DFT results

clean Ru(0001) surface, reaction Zr(NMe2)4 → Zr(NMe2)3* + NMe2* (Zr(NMe2)4 = tetrakis(dimethylamido)zirconium), 1.01 nm² cell, gas at 10 Pa by transition-state theory on rev-vdW-DF2//r2SCAN+rVV10 (remark: this method missed its lab check on sticking probabilities; crowded by its periodic images; the product can fall back, so it assumes a further step that takes 1 s; with estimated vibrations) => common logarithm of the net per-site reaction rate in s⁻¹ at 150 °C, competition from other reactions ignored 1.2, common logarithm of the net per-site reaction rate in s⁻¹ at 250 °C, competition from other reactions ignored 0.9, common logarithm of the net per-site reaction rate in s⁻¹ at 350 °C, competition from other reactions ignored 0.7, common logarithm of the net per-site reaction rate in s⁻¹ at 450 °C, competition from other reactions ignored 0.6
the reaction SiH3Br* → SiH3* + Br* on Si-terminated tetragonal MoSi2(112) by harmonic transition-state theory on r2SCAN+rVV10//rev-vdW-DF2 (remark: the same calculation in rev-vdW-DF2 missed its lab check on barriers) => log10 of the forward rate constant in s⁻¹ at 200 °C 8.7, log10 of the forward rate constant in s⁻¹ at 300 °C 9.2, log10 of the forward rate constant in s⁻¹ at 400 °C 9.6, log10 of the reverse reaction rate per site in s⁻¹ at unit coverages and 300 °C -2.7, log10 of the reactive sticking probability at 300 °C -2.9
AlN (aluminum nitride), V<sub>N</sub> center, charge -1, atom: N with 4 Al at 1.84 to 1.90 Å, 3.3 Å from the defect by PBEsol ΔSCF on r2SCAN geometries (remark: such values missed their lab check; the ground state's spin is unsure) => N 1s core-level shift (CLS) referenced to the ideal bulk crystal -0.96 eV
gaseous Ta(OEt), name: ethoxotantalum by ωB97M-V//ωB97X-D3(BJ) (remark: a ground state's spin is unsure) => change in cation energy upon geometry optimization from the neutral structure -0.09 eV
In<sub>2</sub>O<sub>3</sub> (amorphous), O atom (bonded to 3 In at 2.12 to 2.19 Å), defect-free, quenched sample 1 by HSE06 on r2SCAN geometries (remark: such values missed their lab check; a learned potential made the glass) => ¹⁷O C_Q 4.61 MHz
single F-for-O substitution in an amorphous oxide with cation composition In:Ga:Zn = 2:1:3, at an O site originally bonded to Ga at 1.87 Å, Zn at 1.97 Å, Zn at 2.02 Å, Zn at 2.20 Å by DFT (r2SCAN) (remark: a learned potential made the glass; not checked against measurements; one site in one model; in a larger cell the conduction band may take its electrons; includes a lasting rearrangement of the glass) => transition level ε(+/-) measured down from the CBM -0.92 eV
gas-phase reaction Mo(CF3)F5 → MoF5 + CF3 by a collision-limit estimate on PBE0-D3(BJ) (remark: not checked against measurements; at the collision or kT/h limit) => upper bound on log10(k∞/s⁻¹) at 400 °C 13.1
SnO<sub>2</sub> (tetragonal, P42/mnm) with 4.17% Sb occupancy of the Sn site (1.1×10²¹ cm⁻³), periodic array of neutral dopants, at the undoped r2SCAN lattice, no spin-orbit coupling by HSE06 on r2SCAN geometries (remark: this method missed its lab check) => calculated doping-induced band gap change between the host-like band edges -0.239 eV
an O vacancy in amorphous InGaZnO4 of low density (5.24 g/cm³), 168-atom sample no. 5 by HISS + transition-state theory with r2SCAN prefactors (remark: a learned potential made the glass; not checked against measurements; the highest saddle's energy is only estimated; corrected for the glass's own relaxation) => log₁₀ D<sub>eff</sub> (cm² s⁻¹) at 100 °C, accounting for trapping in charge state 0, with the Fermi level at the conduction-band minimum -33.8, log₁₀ D<sub>eff</sub> (cm² s⁻¹) at 200 °C, accounting for trapping in charge state 0, with the Fermi level at the conduction-band minimum -26.6, log₁₀ D<sub>eff</sub> (cm² s⁻¹) at 300 °C, accounting for trapping in charge state 0, with the Fermi level at the conduction-band minimum -22.0, log₁₀ D<sub>eff</sub> (cm² s⁻¹) at 400 °C, accounting for trapping in charge state 0, with the Fermi level at the conduction-band minimum -18.7
clean Cu(111) surface, reaction [C8H17S]* + HfCp(NMe2)3 → NMe2* + [C8H17S]Hf(C5H5)(NMe2)2 (HfCp(NMe2)3 = (cyclopentadienyl)tris(dimethylamido)hafnium) at a full inhibitor layer of 1-octanethiol (bound by OctSH → C8H17S* + ½ H2; 6.1 per nm²), less one molecule per cell,, 1.48 nm² cell, gas at 10 Pa by transition-state theory on optB88-vdW//r2SCAN+rVV10 (remark: not checked against measurements; a lower path may exist; from a constrained structure, not a true saddle; the final products' energy is unknown; with estimated vibrations) => common logarithm of the net per-site reaction rate in s⁻¹ at 150 °C, competition from other reactions ignored -70.9, common logarithm of the net per-site reaction rate in s⁻¹ at 250 °C, competition from other reactions ignored -57.8, common logarithm of the net per-site reaction rate in s⁻¹ at 350 °C, competition from other reactions ignored -48.9
otherwise adsorbate-free Si<sub>0.5</sub>Ge<sub>0.5</sub>(001) 2×1 surface, epitaxially strained to Si (−2.0%), reaction SiCl2* → SiCl* + Cl* (decomposition of an adsorbed fragment; the group's Cl moves to a surface Si atom that is two bonds from its site) bridging the two atoms of one dimer (Si and Si), 2.36 nm² cell by r2SCAN+rVV10 (remark: one random arrangement of the alloy) => d(Cl–Si) at the TS (bond formed) 2.25 angstrom, TS bond length of the Si–Cl bond that is cleaved 2.58 angstrom, minimum possible magnitude of the imaginary frequency at the saddle point 79 cm^-1
substitutional Cu on the N site (Cu_N) in freestanding monolayer h-BN by r2SCAN+rVV10 => most stable charge state for E<sub>F</sub> at midgap 0.00 e
P21/c HfO<sub>2</sub> with 6.25% of the cations replaced by Sc, charge-balanced by O vacancies at 1.56% site concentration, clamped to the polar phase's (001) plane at -3% biaxial strain, in its own lowest orientation, one quasi-random Hf30Sc2O63 cell by r2SCAN+rVV10 => effective coordination of Sc atoms 6.0, average bond distance of Sc to its bonded neighbors 2.092 angstrom, effective coordination of Hf atoms 6.6, average bond distance of Hf to its bonded neighbors 2.096 angstrom, effective coordination of O atoms 3.4, average bond distance of O to its bonded neighbors 2.096 angstrom
cyclo[CH(SiCl<sub>3</sub>)CHCHCHCH](ads) → Cp(ads) + SiCl<sub>3</sub>(ads) on the mixed Ru/Si-terminated (110) surface of CsCl-structured RuSi by RPBE//rev-vdW-DF2 => activation barrier relative to the adsorbed reactant 2.31 eV, E<sub>TS</sub> relative to the gas-phase reactant 2.35 eV
monoclinic hafnium oxide, W<sub>i</sub> center, charge +2, atom: W with 7 O at 2.05 to 2.32 Å and 3 Hf at 2.55 to 2.83 Å, part of the defect by r2SCAN ΔSCF (remark: such values missed their lab check, which had only other elements) => W 4f core-level shift with respect to W_Hf in the +2 charge state -4.28 eV, W 4f BE shift due to initial-state effects, relative to the W-on-Hf defect at q = +2 -4.17 eV, final-state component of the W 4f CLS (vs. W_Hf with q = +2) -0.11 eV
gas-phase reaction Ge(CF3)Cl3 → Ge(CF3)Cl2 + Cl by PBE0-D3(BJ) => d(Ge-Cl) to the leaving ligand in the reactant 2.115 angstrom, total WMBO to the leaving ligand 0.91, relaxed force constant of the bond that breaks 275 N/m, atoms-in-molecules (AIM) charge on the leaving ligand in the reactant -0.51 e, D<sub>e</sub> (frozen fragment geometries) 384 kJ/mol